Relaxed structures from a DFT study of Ti on C's site at the 90° Shockley partial in C (Fd-3m)

They can include metastable forms and reference structures, such as a clean host or a free molecule. Learned potentials proposed many of the starting structures, and made any amorphous part.

The defect in the dipole's cell (C575Ti, charge -1, net moment 1 μB), relaxed in r2SCAN:
576
Lattice="12.3639 -12.4029 0.0097 13.8274 12.4029 -0.0127 0 0 10.0687" pbc="T T T"
C 12.945 -10.57 0.012
C 14.35 -10.037 0.016
C 9.923 -8.524 0.009
C 14.284 -8.493 0.012
C 11.371 -7.992 0.011
C 15.706 -7.961 0.009
C 11.346 -6.436 0.009
C 15.69 -6.436 0.007
C 12.802 -5.924 0.008
C 12.819 -4.379 0.008
C 17.143 -4.413 0.006
C 14.282 -3.875 0.006
C 18.59 -3.929 0.017
C 5.399 -3.843 0.002
C 9.899 -3.838 0.005
C 18.621 -2.403 0.026
C 22.825 -2.419 -0.001
C 9.96 -2.285 0.008
C 14.348 -2.332 0.003
C 2.363 -1.815 0.015
C 11.475 -1.788 0.007
C 2.202 -0.248 0.032
C 11.626 -0.244 0.017
C 0.718 0.262 0.014
C 4.984 0.318 0.046
C 13.109 0.259 0.003
C 13.245 1.806 0.005
C 4.839 1.893 0.007
C 8.998 1.931 0.018
C 19.16 2.197 0.035
C 14.73 2.311 0
C 10.429 2.378 0.007
C 19.25 3.814 0.026
C 10.485 3.903 0.005
C 14.809 3.858 0.002
C 11.931 4.396 0.003
C 16.293 4.363 0.003
C 20.759 4.404 0.009
C 7.639 5.948 -0.002
C 11.954 5.927 0.003
C 16.314 5.921 0.001
C 9.079 6.438 0.011
C 13.399 6.44 0
C 17.785 6.445 0.003
C 9.074 7.947 0.024
C 13.383 7.98 -0.002
C 17.766 8.011 -0.002
C 10.5 8.465 -0.002
C 14.822 8.504 -0.002
C 14.76 10.05 -0.003
C 20.066 -1.938 0.111
C 8.775 0.448 0.174
C 20.374 -0.45 0.4
C 7.275 0.459 0.843
C 21.893 -0.426 1.074
C 6.949 1.946 1.139
C 7.662 -3.81 1.234
C 7.674 -2.231 1.204
C 9.263 -1.738 1.25
C 18.031 -0.381 1.234
C 15.28 0.237 1.241
C 24.753 0.237 1.244
Ti 21.358 2.08 1.248
C 8.328 2.477 1.249
C 5.485 4.46 1.231
C 10.787 -10.594 1.267
C 12.199 -10.056 1.272
C 12.117 -8.506 1.27
C 16.43 -8.469 1.261
C 9.158 -7.991 1.271
C 13.55 -7.982 1.27
C 9.154 -6.425 1.266
C 13.528 -6.441 1.267
C 17.843 -6.439 1.255
C 19.285 -5.955 1.265
C 6.172 -5.924 1.27
C 10.614 -5.909 1.268
C 14.97 -5.928 1.266
C 19.289 -4.456 1.276
C 10.625 -4.356 1.267
C 14.987 -4.397 1.265
C 6.166 -4.341 1.26
C 20.72 -3.965 1.312
C 12.105 -3.855 1.267
C 16.434 -3.903 1.264
C 20.713 -2.467 1.349
C 16.485 -2.375 1.261
C 3.131 -2.321 1.275
C 12.17 -2.311 1.268
C 17.92 -1.907 1.268
C 22.111 -1.931 1.26
C 4.59 -1.76 1.283
C 13.656 -1.809 1.263
C 13.79 -0.264 1.256
C 4.44 -0.198 1.343
C 9.515 -0.189 1.312
C 2.898 0.292 1.304
C 10.971 0.283 1.283
C 19.536 1.551 1.343
C 11.098 1.832 1.269
C 15.428 1.783 1.256
C 2.724 1.855 1.268
C 12.56 2.329 1.266
C 16.94 2.274 1.259
C 4.108 2.404 1.259
C 17.015 3.834 1.261
C 12.632 3.872 1.263
C 8.347 3.961 1.258
C 21.505 4.035 1.264
C 18.516 4.341 1.275
C 9.785 4.427 1.263
C 14.097 4.379 1.261
C 9.799 5.938 1.267
C 14.123 5.924 1.26
C 18.527 5.928 1.264
C 11.236 6.442 1.262
C 15.583 6.441 1.26
C 11.224 7.967 1.26
C 15.565 7.994 1.258
C 12.65 8.49 1.257
C 17.02 8.528 1.258
C 12.595 10.027 1.251
C 14.007 10.564 1.254
C 13.863 12.134 1.253
C 19.432 0.095 1.454
C 7.372 -0.157 2.317
C 6.21 2.471 2.435
C 12.947 -10.569 2.534
C 14.351 -10.035 2.535
C 9.922 -8.524 2.53
C 14.284 -8.494 2.529
C 11.37 -7.992 2.529
C 15.705 -7.968 2.525
C 6.903 -6.433 2.547
C 11.346 -6.437 2.527
C 15.689 -6.443 2.524
C 8.395 -5.912 2.524
C 12.802 -5.925 2.527
C 17.124 -5.94 2.518
C 12.82 -4.38 2.525
C 17.133 -4.432 2.523
C 8.397 -4.334 2.513
C 18.572 -3.966 2.528
C 14.282 -3.876 2.524
C 5.431 -3.813 2.525
C 9.893 -3.831 2.526
C 18.583 -2.485 2.537
C 22.825 -2.4 2.525
C 9.943 -2.275 2.531
C 14.346 -2.335 2.522
C 5.39 -2.218 2.516
C 2.355 -1.817 2.529
C 11.469 -1.785 2.532
C 15.804 -1.842 2.519
C 7.021 -1.696 2.451
C 15.923 -0.293 2.509
C 24.062 -0.306 2.489
C 2.196 -0.247 2.538
C 11.619 -0.242 2.547
C 17.368 0.17 2.483
C 22.559 0.206 2.499
C 0.721 0.262 2.522
C 13.112 0.26 2.531
C 13.248 1.806 2.524
C 4.815 1.943 2.526
C 8.966 1.88 2.517
C 14.732 2.31 2.521
C 23.873 2.317 2.544
C 10.414 2.355 2.525
C 19.243 3.811 2.543
C 10.476 3.892 2.522
C 14.81 3.858 2.52
C 6.205 3.967 2.472
C 11.927 4.39 2.521
C 16.295 4.364 2.521
C 20.758 4.4 2.525
C 7.634 4.456 2.509
C 11.951 5.924 2.52
C 16.317 5.925 2.519
C 7.639 5.955 2.52
C 9.082 6.439 2.53
C 13.398 6.438 2.518
C 17.792 6.451 2.521
C 9.078 7.945 2.544
C 13.382 7.979 2.516
C 17.776 8.028 2.516
C 10.499 8.472 2.522
C 14.82 8.503 2.515
C 14.756 10.049 2.513
C 11.858 10.542 2.508
C 19.965 -1.949 2.646
C 8.822 0.319 2.553
C 17.591 1.739 2.568
C 19.137 2.204 2.59
C 5.034 0.446 2.698
C 22.542 1.691 2.684
C 19.622 -0.471 2.939
C 6.523 0.455 3.376
C 18.127 -0.458 3.618
C 21.953 -0.332 3.746
C 6.853 1.934 3.67
C 10.806 -10.582 3.799
C 12.211 -10.052 3.804
C 12.12 -8.504 3.79
C 16.428 -8.464 3.788
C 9.167 -8.008 3.785
C 13.552 -7.981 3.788
C 9.14 -6.44 3.782
C 13.528 -6.44 3.786
C 17.845 -6.439 3.775
C 6.172 -5.92 3.793
C 10.609 -5.92 3.784
C 14.97 -5.928 3.784
C 19.286 -5.949 3.788
C 10.622 -4.364 3.783
C 14.987 -4.399 3.783
C 19.29 -4.448 3.796
C 6.165 -4.341 3.786
C 20.724 -3.958 3.818
C 12.104 -3.86 3.784
C 16.432 -3.907 3.782
C 7.657 -3.81 3.772
C 16.482 -2.384 3.781
C 3.121 -2.33 3.781
C 12.172 -2.315 3.785
C 7.666 -2.227 3.753
C 17.913 -1.939 3.771
C 22.089 -1.898 3.78
C 4.559 -1.76 3.78
C 13.658 -1.81 3.782
C 9.224 -1.739 3.81
C 13.792 -0.264 3.786
C 4.291 -0.191 3.841
C 15.272 0.238 3.774
C 24.759 0.246 3.758
C 2.848 0.286 3.807
C 10.921 0.289 3.819
C 20.124 1.709 3.843
C 11.089 1.833 3.789
C 15.416 1.786 3.79
C 2.719 1.859 3.787
C 12.558 2.327 3.782
C 16.916 2.282 3.794
C 21.614 2.288 3.796
C 4.108 2.42 3.787
C 8.292 2.396 3.759
C 17.011 3.84 3.785
C 8.33 3.925 3.767
C 12.631 3.871 3.78
C 21.533 3.855 3.775
C 18.517 4.345 3.79
C 9.775 4.409 3.778
C 14.097 4.378 3.779
C 5.488 4.456 3.752
C 9.793 5.929 3.783
C 14.123 5.923 3.777
C 18.526 5.929 3.783
C 11.234 6.435 3.777
C 15.583 6.439 3.777
C 11.224 7.961 3.775
C 15.563 7.991 3.774
C 12.65 8.49 3.774
C 17.016 8.523 3.774
C 12.595 10.032 3.769
C 14.01 10.565 3.771
C 13.871 12.135 3.764
C 20.712 -2.454 3.85
C 9.369 -0.193 3.858
C 20.491 0.173 3.972
C 6.431 -0.176 4.83
C 9.918 -8.523 5.048
C 14.287 -8.491 5.048
C 11.37 -7.992 5.047
C 15.707 -7.959 5.044
C 6.918 -6.459 5.047
C 11.343 -6.439 5.044
C 15.692 -6.434 5.042
C 8.395 -5.926 5.038
C 12.801 -5.924 5.044
C 17.131 -5.929 5.036
C 12.819 -4.38 5.043
C 17.146 -4.411 5.041
C 8.4 -4.347 5.029
C 14.284 -3.873 5.042
C 5.4 -3.842 5.04
C 9.897 -3.842 5.04
C 22.825 -2.423 5.033
C 5.342 -2.288 5.03
C 9.958 -2.287 5.043
C 14.35 -2.331 5.04
C 11.474 -1.79 5.042
C 15.82 -1.837 5.033
C 6.797 -1.722 4.963
C 15.984 -0.294 5.005
C 24.093 -0.287 5.013
C 17.538 0.188 4.964
C 22.639 0.188 4.986
C 13.107 0.259 5.04
C 17.681 1.735 5.013
C 13.243 1.806 5.043
C 4.841 1.894 5.041
C 14.727 2.311 5.041
C 23.826 2.33 5.042
C 10.428 2.378 5.041
C 6.212 2.452 4.967
C 19.266 3.811 5.046
C 10.484 3.903 5.039
C 14.809 3.858 5.04
C 6.201 3.957 5.001
C 7.633 4.445 5.023
C 11.93 4.396 5.037
C 16.295 4.364 5.04
C 20.759 4.35 5.037
C 7.639 5.948 5.032
C 11.954 5.927 5.037
C 16.315 5.921 5.038
C 9.08 6.438 5.045
C 13.399 6.44 5.035
C 17.786 6.443 5.039
C 13.383 7.981 5.033
C 17.767 8.01 5.034
C 10.502 8.462 5.031
C 14.821 8.505 5.033
C 14.759 10.051 5.032
C 11.856 10.542 5.023
C 12.949 -10.567 5.056
C 14.354 -10.036 5.056
C 18.592 -3.926 5.053
C 18.627 -2.399 5.062
C 20.071 -1.935 5.148
C 2.363 -1.814 5.05
C 2.203 -0.247 5.068
C 11.624 -0.244 5.053
C 0.72 0.264 5.052
C 4.985 0.318 5.08
C 22.369 1.764 5.057
C 8.997 1.931 5.052
C 19.256 2.225 5.065
C 9.075 7.946 5.057
C 8.775 0.449 5.208
C 20.399 -0.456 5.439
C 7.275 0.46 5.877
C 21.899 -0.449 6.123
C 7.674 -2.231 6.238
C 6.949 1.946 6.173
C 10.762 -10.585 6.303
C 12.192 -10.051 6.307
C 12.117 -8.504 6.305
C 16.432 -8.468 6.296
C 9.153 -8.027 6.305
C 13.552 -7.98 6.304
C 9.13 -6.45 6.3
C 13.529 -6.439 6.302
C 17.844 -6.438 6.289
C 19.286 -5.955 6.299
C 6.179 -5.938 6.305
C 10.605 -5.926 6.303
C 14.973 -5.924 6.3
C 19.29 -4.457 6.31
C 10.618 -4.365 6.302
C 14.992 -4.391 6.299
C 6.168 -4.344 6.294
C 20.72 -3.968 6.347
C 12.102 -3.86 6.302
C 16.443 -3.894 6.298
C 7.662 -3.812 6.269
C 16.501 -2.358 6.296
C 3.131 -2.321 6.309
C 12.168 -2.314 6.303
C 17.951 -1.882 6.303
C 22.116 -1.946 6.293
C 4.59 -1.758 6.317
C 13.657 -1.809 6.298
C 9.262 -1.739 6.284
C 13.791 -0.265 6.291
C 18.091 -0.322 6.266
C 9.514 -0.189 6.346
C 15.287 0.238 6.275
C 24.747 0.244 6.28
C 2.902 0.293 6.338
C 10.969 0.283 6.318
C 11.097 1.833 6.304
C 15.437 1.782 6.29
C 2.73 1.857 6.303
C 21.545 2.22 6.304
C 12.557 2.329 6.3
C 16.97 2.273 6.291
C 4.112 2.405 6.294
C 8.328 2.477 6.283
C 17.028 3.833 6.295
C 21.496 3.819 6.297
C 12.631 3.872 6.297
C 8.347 3.961 6.292
C 18.529 4.335 6.309
C 9.784 4.427 6.297
C 14.097 4.38 6.296
C 5.486 4.46 6.265
C 9.799 5.937 6.301
C 14.123 5.924 6.294
C 18.532 5.922 6.299
C 11.236 6.441 6.296
C 15.583 6.441 6.294
C 11.224 7.965 6.294
C 15.565 7.994 6.292
C 12.649 8.492 6.291
C 17.02 8.528 6.293
C 12.591 10.032 6.285
C 14.005 10.566 6.288
C 13.862 12.137 6.288
C 20.716 -2.472 6.383
C 4.441 -0.197 6.377
C 19.898 1.695 6.37
C 19.547 0.155 6.5
C 7.371 -0.157 7.351
C 8.396 -4.338 7.546
C 5.39 -2.217 7.548
C 7.021 -1.696 7.485
C 15.937 -0.287 7.536
C 24.045 -0.295 7.513
C 17.396 0.184 7.508
C 22.49 0.193 7.469
C 22.339 1.759 7.521
C 14.733 2.31 7.549
C 23.818 2.32 7.541
C 6.211 2.471 7.47
C 6.206 3.967 7.507
C 7.634 4.455 7.543
C 13.382 7.979 7.549
C 17.777 8.027 7.548
C 14.819 8.503 7.549
C 14.756 10.049 7.546
C 11.852 10.544 7.54
C 12.952 -10.567 7.559
C 14.355 -10.034 7.563
C 9.914 -8.528 7.561
C 14.287 -8.493 7.561
C 11.369 -7.995 7.561
C 15.707 -7.967 7.558
C 6.918 -6.461 7.563
C 11.342 -6.441 7.56
C 15.69 -6.441 7.558
C 8.393 -5.923 7.556
C 12.801 -5.926 7.56
C 17.125 -5.938 7.552
C 12.819 -4.381 7.559
C 17.137 -4.429 7.557
C 18.575 -3.964 7.561
C 14.284 -3.874 7.557
C 5.431 -3.812 7.556
C 9.891 -3.835 7.56
C 18.591 -2.479 7.57
C 22.825 -2.41 7.558
C 9.942 -2.277 7.565
C 14.349 -2.333 7.554
C 2.355 -1.817 7.562
C 11.468 -1.786 7.566
C 15.813 -1.836 7.55
C 2.197 -0.247 7.57
C 11.618 -0.243 7.58
C 0.724 0.263 7.553
C 8.822 0.319 7.588
C 13.112 0.26 7.564
C 17.644 1.735 7.571
C 13.247 1.806 7.555
C 4.816 1.943 7.56
C 8.966 1.88 7.551
C 19.25 2.231 7.622
C 10.413 2.355 7.559
C 19.263 3.811 7.591
C 10.476 3.893 7.556
C 14.812 3.858 7.552
C 20.76 4.346 7.565
C 11.927 4.39 7.555
C 16.299 4.364 7.552
C 11.951 5.924 7.554
C 16.318 5.925 7.551
C 7.639 5.954 7.554
C 9.082 6.438 7.565
C 13.398 6.438 7.552
C 17.794 6.449 7.554
C 9.078 7.942 7.578
C 10.5 8.466 7.557
C 19.972 -1.948 7.68
C 5.035 0.447 7.732
C 19.645 -0.462 7.974
C 6.523 0.455 8.411
C 18.132 -0.454 8.647
C 6.853 1.934 8.705
C 10.807 -10.584 8.8
C 12.212 -10.053 8.805
C 12.12 -8.505 8.818
C 16.428 -8.464 8.822
C 9.167 -8.009 8.823
C 13.552 -7.981 8.82
C 9.14 -6.441 8.816
C 13.528 -6.441 8.819
C 17.845 -6.439 8.808
C 6.173 -5.919 8.814
C 10.609 -5.921 8.818
C 14.971 -5.928 8.817
C 19.285 -5.95 8.821
C 10.622 -4.364 8.817
C 14.988 -4.398 8.816
C 19.29 -4.449 8.83
C 6.165 -4.341 8.808
C 12.104 -3.86 8.817
C 16.433 -3.906 8.814
C 7.657 -3.81 8.802
C 16.483 -2.382 8.812
C 3.121 -2.33 8.814
C 12.172 -2.315 8.818
C 7.666 -2.227 8.785
C 17.917 -1.936 8.8
C 22.088 -1.903 8.806
C 4.559 -1.76 8.812
C 13.659 -1.809 8.814
C 9.224 -1.739 8.843
C 13.793 -0.264 8.815
C 21.949 -0.345 8.759
C 15.274 0.238 8.8
C 24.758 0.241 8.781
C 2.848 0.286 8.84
C 11.089 1.833 8.822
C 15.42 1.786 8.806
C 2.72 1.859 8.819
C 12.558 2.327 8.815
C 16.924 2.28 8.802
C 21.622 2.282 8.824
C 4.109 2.42 8.82
C 8.292 2.396 8.793
C 17.014 3.839 8.813
C 8.33 3.925 8.802
C 12.632 3.871 8.813
C 21.536 3.853 8.825
C 18.519 4.345 8.83
C 9.775 4.409 8.813
C 14.098 4.378 8.811
C 5.488 4.456 8.786
C 9.793 5.928 8.818
C 14.123 5.923 8.81
C 18.527 5.93 8.815
C 11.234 6.434 8.812
C 15.583 6.438 8.81
C 11.224 7.96 8.811
C 15.564 7.991 8.807
C 12.65 8.489 8.806
C 17.016 8.523 8.806
C 12.596 10.029 8.8
C 14.01 10.564 8.802
C 13.872 12.133 8.79
C 20.723 -3.96 8.852
C 20.711 -2.458 8.885
C 4.291 -0.191 8.874
C 9.369 -0.193 8.892
C 10.921 0.289 8.852
C 20.127 1.707 8.908
C 20.492 0.17 9.022
C 6.43 -0.176 9.865
C 22.572 1.667 9.896
C 10.055 -10.086 10.048
C 6.797 -1.722 9.997
C 15.974 -0.297 10.033
C 24.11 -0.314 10.036
C 17.511 0.175 9.995
C 22.682 0.163 9.962
C 17.636 1.734 10.023
C 6.211 2.451 10.002
C 6.201 3.957 10.035
C 6.904 -6.431 10.062
C 8.397 -5.915 10.07
C 17.13 -5.93 10.07
C 8.402 -4.343 10.061
C 5.342 -2.289 10.062
C 15.814 -1.841 10.065
C 7.633 4.446 10.058
C 11.865 10.533 10.055
